First-principles data

splitting of SnF3-OSn(OH)3 (SnO2 model cluster) at the Sn–O bond by H2O2 (its O–O bond remaining unbroken) under aqueous conditions, microsolvated by 3 extra waters, 1 mol/L etchant, metal binds the entering ligand first by r2SCAN-D4/SMD//B3LYP-D4 (remark: this method missed its lab check; includes the metal's uptake of water; the metal may hold too few waters; forms with a further bridge, which can be much lower, were left out) => ΔGPC relative to isolated reactants (T = 25 °C) -140.5 kJ mol⁻¹
breaking of the Si-N bond by F⁻(aq) in silicon nitride modeled as the cluster Si(NH2)3-NH2, plus 6 explicit H2O, etchant conc. 1 M, proceeding associatively by ωB97M-V/SMD//B3LYP-D4 (remark: this method missed its lab check) => ΔGPC relative to isolated reactants (T = 25 °C) -35.8 kJ mol⁻¹
Si-Si bond cleavage in Si(SiH3)(OH)2-SiH3 (a cluster model of silicon) by OH⁻ in aqueous solution, no additional explicit waters, 1 M etchant, associative pathway by PBE0-D3(BJ)/SMD//B3LYP-D4 (remark: this method missed its lab check; with so few waters the separated reactants lie too high, so the etchant seems too reactive) => ΔGPC relative to isolated reactants (T = 25 °C) -138.3 kJ mol⁻¹